When Ti4CoAl3 (Cm) (+0.5% biaxial strain in the (001) plane) is calculated with r2SCAN, the average DOS within approximately ±0.2 eV of the Fermi level is 0.866 states/eV per atom, the strain-induced change in total energy is 0.393 meV atom⁻¹ and the average of the two in-plane principal stresses (tension taken as positive) is 0.863 GPa.